Computed values

Task: estimate the GGA-PBEsol result for Chevrel phase LuMo6S8 (crystal structure from r2SCAN).
Answer: product of bulk resistivity and electron mean free path for current along a, with constant mean free path 102 ×10⁻¹⁶ Ω m², c-axis ρ₀λ figure of merit in the constant-mean-free-path approximation 22.6 ×10⁻¹⁶ Ω m² and product of bulk resistivity and electron mean free path ρ0λ (constant λ, conductivity averaged over directions) 46.9 ×10⁻¹⁶ Ω m²

Task: estimate the HSE06 (partly with r²SCAN force constants) + T-matrix and Boltzmann transport result for Cl on C's site in 3C-SiC (F-43m) (charge +3, no free-carrier scattering, 1e20 defects/cm³) (remark: the same calculation in r2SCAN missed its lab check on dopants that give free carriers; the defect's scattering is probably a little low; may not be converged in the phonon mesh; from a small supercell, whose images affect the defect strongly).
Answer: phonon thermal conductivity at 300 K with defect-induced force-constant changes but no mass difference 304 W/m-K

Q: What does rev-vdW-DF2//r²SCAN+rVV10 give for the reaction O-H* + SiMe3(NMe2) → O-SiMe3* + HNMe2 (first ligand exchange) on amorphous SiO2 with an areal OH density of 4.1 groups/nm² (1.45 nm² surface cell) (remark: r2SCAN+rVV10 missed its lab check on barriers; a barrierless path may exist; a higher saddle may lie on the way; one patch of a glass that a learned potential made; the saddle covers only a later part of the step)?
A: The activation barrier from the start of the path is 0.81 eV, the TS energy vs. separated reactants is -0.59 eV, the ΔE‡_rev (adsorbed products) is 0.80 eV and the ΔE‡_overall, largest rise from any state to a subsequent one, desorption step included is 0.81 eV.

Task: estimate the scalar-relativistic PBE0 result for an isolated pair of neutral Fe and Hg atoms (lowest electronic state found, head-on collision, by centre-of-mass energy) (remark: not checked against measurements).
Answer: distance of closest approach at 1000 eV 0.655 Å and distance of closest approach at 3000 eV 0.4767 Å